DFT results

DFT-r2SCAN run on Cu12Ga3Ge in Fmm2, (100) biaxial strain, ε = +0.5% finished: volume = 12.3 Å³ per atom
PBEsol+DMFT run on CoCu3Sn4 in P4/mmm finished: largest lasting moment of a d shell in the paramagnet = 0.280 μB, largest instantaneous moment of a d shell = 1.342 μB, mass enhancement of the quasiparticles = 1.247
DFT-r2SCAN run on HfTaAl in P63/mmc finished: elastic constant C33 = 338.0 GPa, elastic constant C44 = 68.25 GPa, Poisson's ratio (Hill average) = 0.269, longitudinal speed of sound in a polycrystal = 4.715 km/s, transverse speed of sound in a polycrystal = 2.650 km/s, elastic Debye temperature = 333.9 K
DFT-r2SCAN run on AgAl4Co2Ir in C2/m, ordered variant in C2/m finished: density of states within about 0.4 eV of the Fermi level = 0.427 states/eV per atom